TiAl5 in C2/m
functional: vdW-DF-cx
remark: doubtful: it includes the strain energy of another functional's geometry
E_f: -0.14 eV/atom

As2Ga3In2N3 in Cm
functional: PBEsol
E_f: -0.10 eV/atom

In2Au2Sn in P21/m
functional: PET-OMAD-S (machine-learned potential)
E_f: -0.18 eV/atom

Mg2HgSe3 in Cc
functional: MACE-MPA-0+D3(BJ) (machine-learned potential)
E_f: -0.89 eV/atom

Sb2SeTe2 in P2/m
functional: rev-vdW-DF2
E_f: -0.15 eV/atom

Hf2Nb2Ti3C7 in R-3m
functional: r2SCAN+SOC
remark: doubtful: it includes the strain energy of another functional's geometry
E_f: -0.96 eV/atom

ordered TiS0.5Te1.5 in Pm
functional: SevenNet-l3i5 (machine-learned potential)
remark: doubtful: it includes the strain energy of another functional's geometry
E_f: -0.87 eV/atom

AgCuLa in C2/m
functional: PET-OMAD-S (machine-learned potential)
E_f: -0.23 eV/atom

ordered Hf0.75Ti0.25SSe in Pm, atomically thin sheet, 1-layer
functional: SevenNet-0+D3(BJ) (machine-learned potential)
E_f: -1.36 eV/atom

Mn7P4 in P-6m2
functional: r2SCAN
E_f: -0.53 eV/atom

BaGe6Ir4 in I-42m
functional: r2SCAN-L
remark: doubtful: it includes the strain energy of another functional's geometry
E_f: -0.37 eV/atom

C2F3Sc4 in P-3m1
functional: LDA
remark: doubtful: it includes the strain energy of another functional's geometry
E_f: -2.26 eV/atom

CaIn4Ni in Cmcm
functional: HSE06
remark: doubtful: it includes the strain energy of another functional's geometry
E_f: -0.36 eV/atom

Ir5V in Cmmm
functional: r2SCAN
E_f: -0.35 eV/atom

BeOsSi in I4mm
functional: PBEsol
E_f: -0.52 eV/atom

Heusler AlPd2Sc in Fm-3m
functional: mBEEF
remark: doubtful: it includes the strain energy of another functional's geometry
E_f: -1.08 eV/atom